Formula & Symmetry & Functional & Volume [Å³ per atom] \\
\hline
Pd3PtCu4 & #123 & r²SCAN & 13.3 \\